Calculated properties

r2SCAN+rVV10 run on Sb4Se3S3 [Cm] (remark: doubtful: it includes the strain energy of another functional's geometry) finished: Sb₂S₃–Sb₂Se₃ mixing energy (R3̄m endmembers as reference) = 4.823 meV atom⁻¹